First-principles data

Q: What does r2SCAN+rVV10 give for a single Mo adatom on Al(111) with Sn in a quarter of its top layer (remark: the adatom is metastable, as it's lower once it enters or rearranges the surface; the adatom is partly embedded, or the surface buckles under it; the added element's arrangement is assumed)?
A: The distance to the nearest Al atom (at its lowest site) is 2.57 Å, the height above the clean surface's outermost atom (at its lowest site) is 0.29 Å and the magnitude of its Hirshfeld spin moment (at its lowest site) is 0.00 μB.